{"formula": "C49 TiSi2", "sg": "Cmcm", "case": "(001) surface, 7.1 Å film", "xc": "r2SCAN", "E_vac − EF [eV]": 4.51, "experiment": "TiSi2 (Fddd): work function 3.95 eV"}
{"formula": "GePbSSe", "sg": "Pmn2_1", "case": "(100)-oriented surface, 10.2-Å-thick slab", "xc": "PBE", "valence band maximum below the vacuum level [eV]": 4.58}